RPBE on r²SCAN geometries gives Cd migration by the vacancy mechanism in TiSi [Pnma] (on Si's site, paired with a vacancy of Si, axes b < c < a) (remark: not checked against measurements; an upper bound; activation energies built on it missed their lab check) an Em along [100] of 2.94 eV, an upper bound on the migration barrier for three-dimensional diffusion of 3.28 eV and an energy of the highest solute–vacancy exchange transition state above the lowest-energy solute–vacancy pair of 2.42 eV.
DFT-r2SCAN predicts that diffusion of interstitial molybdenum in Si2Zr [#63] (axis convention c < a < b) (remark: not checked against measurements) has a migration barrier within the (010) plane of 3.24 eV, an upper bound on the migration barrier for three-dimensional diffusion of 5.68 eV and a highest saddle-point energy along the Mo diffusion path relative to bulk Mo of 4.54 eV.